Calculated properties

According to DFT-PBEsol, CsInSe (C2/m) (remark: without LO-TO splitting) has an ω_max(Γ) of 149 cm⁻¹. According to HSE06+D3(BJ), LuSc3C2F4 (Cm) has a theoretical E_gap of 1.79 eV.